| Formula | Symmetry | System | Functional | Remark | Result |
|---|---|---|---|---|---|
| Sc3NiC4 | Immm | r2SCAN structure, axes a < b < c | HSE06 + Boltzmann transport with a constant relaxation time | the same calculation in r2SCAN missed its lab check on Hall coefficients for a constant mean free path; the mean Hall coefficient's sign depends on the scattering that is assumed; so anisotropic that a polycrystal's value can lie far from the mean | ordinary weak-field Hall coefficient at 295 K (negative if electron-like) (field along a) 34.7 ×10⁻¹⁰ m³/C; ordinary weak-field Hall coefficient at 295 K (negative if electron-like) (field along b) 3.27 ×10⁻¹⁰ m³/C; ordinary weak-field Hall coefficient at 295 K (negative if electron-like) (field along c) 7.28 ×10⁻¹⁰ m³/C; ordinary weak-field Hall coefficient at 295 K (negative if electron-like) (averaged over directions) 15.1 ×10⁻¹⁰ m³/C |
| NH/Ru(0001) | - | 1.02 nm² cell | rev-vdW-DF2 | - | mean formation energy per adsorbate (13.8 per nm², against NH3(g) and H2(g)) -0.11 eV; mean formation energy per adsorbate (15.7 per nm², against NH3(g) and H2(g)) 0.09 eV |
| gas-phase dissociative electron attachment e⁻ + In(C5Me5) → In⁻ + C5Me5 | - | - | B2GP-PLYP-D3(BJ)//ωB97X-D3(BJ) | not checked against measurements; an atom's spin-orbit lowering may be too small | thermochemical threshold energy at 0 K 2.85 eV |
| polar dissociation of an isolated SnF(OH)3 molecule to Sn(OH)3⁺ and F⁻ by electron impact | - | - | PBE0-D3(BJ)//ωB97X-D3(BJ) | not checked against measurements | thermochemical threshold energy at 0 K 9.49 eV |
| hydroxylated anatase TiO2(001) surface with a terminal OH density of 4.7 nm⁻² | - | reaction OH* + aniline → NHPh* + H2O (surface group's replacement), 1.28 nm² cell | RPBE//r²SCAN+rVV10 | not checked against measurements | adsorption energy before reaction (negative if bound) 0.19 eV; reaction energy (from the separated reactants to the separated products) 0.87 eV; reaction energy (from the separated reactants to the adsorbed products, before desorption) 1.30 eV; desorption energy of the gaseous product -0.43 eV |
| TaOI⁺ formation from gas-phase TaOI2 (e⁻ + TaOI2 → TaOI⁺ + I + 2e⁻) | - | - | ωB97M-V//ωB97X-D3(BJ) | not checked against measurements | thermochemical threshold energy at 0 K 11.45 eV |
| low-density amorphous InGaZnO4 (5.53 g/cm³) | - | In atom (bonded to 6 O at 2.08 to 2.36 Å), defect-free, quenched sample 8 | LAK on r²SCAN geometries | such values missed their lab check, which had only other elements; a learned potential made the glass | quadrupole coupling C_Q of ¹¹⁵In -152 MHz |
| α-cristobalite SiO2(101) with 4.9 single silanols per nm² | - | C atom (in a molecule with no bond to the surface; bonded to 2 H, N and C) of intact adsorbed (3-aminopropyl)triethoxysilane, coverage 0.61 per nm² | r²SCAN ΔSCF on r²SCAN+rVV10 geometries | its lab check passed, but had no case like this | core-level C 1s binding energy (from the vacuum level of the adsorbate-free surface, calibrated to one measured line) 291.49 eV |
| InP | - | point defect Mn_In, charge -1, 5 unpaired electrons, no free-carrier scattering, 1e20 defects/cm³ | r²SCAN + T-matrix and Boltzmann transport | this method missed its lab check on dopants that give free carriers; the defect's scattering is probably a little low; leaves out scattering by the defect's spin or reorientation; the change in the bonds probably reaches beyond the atoms calculated | lattice thermal conductivity at 300 K (free paths limited by boundaries to 20 nm) 4.11 W/(m K); lattice thermal conductivity at 300 K (free paths limited by boundaries to 100 nm) 9.83 W/(m K); lattice thermal conductivity at 300 K (free paths limited by boundaries to 1000 nm) 21.9 W/(m K) |
| Ni(tmeda)Cl2 adsorbed on Ni/Si-terminated NiSi(111) | - | tmeda: tetramethylethylenediamine | detailed balance with unit sticking on RPBE//rev-vdW-DF2 | the same calculation in rev-vdW-DF2 missed its lab check on binding energies; may be bound too weakly, as this method favours another spin | log10 of the desorption rate constant in s⁻¹ (200 °C) 12.4; log10 of the desorption rate constant in s⁻¹ (300 °C) 13.2; log10 of the desorption rate constant in s⁻¹ (400 °C) 13.7 |
| aqueous-phase complex formation equilibrium [Ga(H2O)6]³⁺ + H2PO4⁻ ⇄ [Ga(H2PO4)(H2O)5]²⁺ + H2O | - | ligand, in any protonation state: phosphate | PBE0-D3(BJ)/SMD//B3LYP-D4 with 12 explicit outer waters | the same calculation in ωB97M-V/SMD missed its lab check; the method's mean absolute error on like measurements is 2.2 log units | log10 of the binding constant at 25 °C 3.8 |
| CF3CHO adsorbed on Rh(111) | - | - | rev-vdW-DF2 | this method missed its lab check on binding energies | harmonic free energy of adsorption at 10 Pa (200 °C) 0.16 eV; harmonic free energy of adsorption at 10 Pa (300 °C) 0.44 eV; harmonic free energy of adsorption at 10 Pa (400 °C) 0.72 eV |
| F/Ge(100), coverage 3.1 F nm⁻², adsorbed on the clean p(2×2) buckled-dimer reconstruction | - | 1.28 nm² cell | HSE06//r²SCAN+rVV10 | r2SCAN+rVV10 missed its lab check on level shifts | shift of the vacuum level from the unmodified surface (against the potential deep in the slab) 1.22 eV |
| CaRh3B2 | P6/mmm | r2SCAN structure | r²SCAN+SOC | - | mean Fermi velocity 6.67 ×10⁵ m/s |
| Mg(OH) + I⁺ + 2e⁻ channel in the electron ionization of gas-phase MgI(OH) | - | - | PBE0-D3(BJ)//ωB97X-D3(BJ) | not checked against measurements | thermochemical threshold energy at 0 K 13.75 eV |
| manganese at the Σ5 (310)[001] symmetric tilt grain boundary in bcc molybdenum | - | one solute atom per 0.78 nm² | r²SCAN | not checked against measurements | free-surface segregation energy from a substitutional site in bulk Mo (negative if bound) (solute at its most stable site on either fracture surface) -1.23 eV |
| 3C-SiC (F-43m) with Sb on 6.25% of the C sites (3.0×10²¹ cm⁻³) | - | periodic array of neutral dopants, at the undoped r2SCAN lattice, no spin-orbit coupling | r²SCAN | the same calculation in HSE06 missed its lab check | calculated change in the band gap (undoped host with as many electrons in jellium) -0.027 eV; optical effective mass (undoped host with as many electrons in jellium) 0.411 m_e; unscreened plasma energy (undoped host with as many electrons in jellium) 3.18 eV |
| CH3NCH* → CH3NC* + H* step on the Si-terminated RhSi(011) slab (MnP prototype, axes b < a < c) | - | - | r²SCAN+rVV10//rev-vdW-DF2 | the same calculation in rev-vdW-DF2 missed its lab check | activation barrier from the adsorbed reactant 1.32 eV |
| layered hexagonal (held flat) GaN with Ca on 16.7% of the cation sites and Ti on 16.7% of the cation sites | - | stress-free, one quasi-random Ga32Ca8Ti8N48 cell | r²SCAN+rVV10 | - | effective coordination number of Ga 3.8; mean bond length of Ga 1.984 Å; effective coordination number of Ca 4.8; mean bond length of Ca 2.277 Å; effective coordination number of Ti 4.1; mean bond length of Ti 1.976 Å |
| Si(001)-(2×1) with all other surface sites capped by H | - | reaction B2H6(g) → BH3* + BH3(g) (dissociative adsorption; one BH3 stays on the Ga atom) at the two atoms of one dimer (bare Si and bare Ga), 2.36 nm² cell | r²SCAN+rVV10 | - | zero-point correction to the adsorption energy before reaction 0.03 eV; zero-point correction to the reaction energy (from the separated reactants to the separated products) -0.19 eV |
| Co(CH3C(O)CHC(CH2)O)(acac)2 adsorbed on Al/Co-terminated CoAl(110) | - | acac: acetylacetonate | rev-vdW-DF2 | close to its periodic image, so may depend on the cell's size | longest C-C bond length within the adsorbate 1.52 Å; longest C-O bond length within the adsorbate 1.43 Å; longest Co-O bond length within the adsorbate 2.09 Å |
| the gas-phase reaction Fe(CO)4(thf) → Fe(CO)3(thf) + CO | - | thf: tetrahydrofuran | r²SCAN-D4//PBE0-D3(BJ) | this method missed its lab check; a ground state's spin is unsure | bond dissociation enthalpy at 298 K 137.4 kJ/mol |
| nonpolar orthorhombic Pbcn polymorph of HfO2 at an Bi cation fraction of 12.5% and a compensating O-vacancy site fraction of 3.12% | - | stress-free, one quasi-random Hf28Bi4O62 cell | r²SCAN+rVV10 | not checked against measurements | energy relative to the polar Pca21 phase 36.4 meV per formula unit |
| TiSi2 | Fddd | F at a vacancy trap on the Ti sublattice | r²SCAN+rVV10 on rescaled r²SCAN geometries | not checked against measurements | log10 of the vacancies per host atom needed to trap half of the F (100 °C) -25.3; log10 of the vacancies per host atom needed to trap half of the F (400 °C) -14.2; log10 of the vacancies per host atom needed to trap half of the F (800 °C) -9.1 |
| gaseous Mo(EtCp)⁻ | - | septet, anion of: (ethylcyclopentadienyl)molybdenum | ωB97M-V//ωB97X-D3(BJ) | the singlet is spin-contaminated, so the true gap may differ much | electronic energy of the singlet relative to the septet 0.65 eV |
| RuAl(110) (clean surface) | - | surface Ru atom (bonded to 6 Al and 4 Ru, and to Si and Cl of the adsorbate; 0.2 Å above the adsorbate-free surface's top heavy atom; one of 2 alike) beside reacted Si2Cl6 (split into Cl3Si2 (on Ru) and 3 × Cl (on Al and Ru)), coverage 1.00 per nm² | RPBE ΔSCF on r²SCAN+rVV10 geometries | its lab check passed, but had no case like this; its calibration, in a metal, may not carry over; other products may be lower | core-level Ru 3d5/2 binding energy (from the Fermi level, calibrated to one measured line) 279.06 eV |
| W_In with added H near the a-HfO2/a-In3GaZn2O8 interface | - | 6.6 Å into the amorphous In3GaZn2O8 from interface 1 | HSE | one site in one model; shallow levels aren't counted | stable charge across the gap of amorphous In3GaZn2O8 4 e |
| isolated slab with 6 metal-atom layers built from bulk P42/nmc HfO2 in the (110) orientation | - | indexed on a 3.6 × 3.6 × 5.2 Å cell, with 2 H2O taken up on each face per 26 Å² cell | r²SCAN+rVV10 | not checked against measurements; it may have no barrier to the lower form; only metastable | effective coordination number in cation layer 1 (counted from the surface, mean of both faces) 7.7; effective coordination number in cation layer 2 (counted from the surface, mean of both faces) 6.3; effective coordination number in cation layer 3 (counted from the surface, mean of both faces) 6.9 |
| gaseous Al(OiPr)2⁺ | - | singlet, rearranged, cation of: diisopropoxoaluminium | ωB97X-D3(BJ) | - | Hirshfeld charge on the Al atom 0.87 e |
| zirconium on the niobium sublattice at the 180-degree (11-20) domain wall in R3c-phase LiNbO3 | - | the Y wall, charge -1, defect at (0, 0, 0) of the non-polar parent's rhombohedral cell, one defect per 82 Å² of wall | r²SCAN on r²SCAN+rVV10 geometries | not checked against measurements | barrier for the same area of wall without the defect 0.214 eV |
| CH3CCH(a) → CH3CC(a) + H(a) on the Al-terminated (110) face of Al3Ti | - | - | r²SCAN+rVV10//rev-vdW-DF2 | not checked against measurements | reaction energy (each species adsorbed separately) 0.60 eV |
| wurtzite BeO | P63mc | point defect P_Be, with the pure elements as reservoirs | HSE | not checked against measurements | formation energy with Fermi level at valence band top (charge -2) 22.67 eV; formation energy with Fermi level at valence band top (charge -3) 29.72 eV |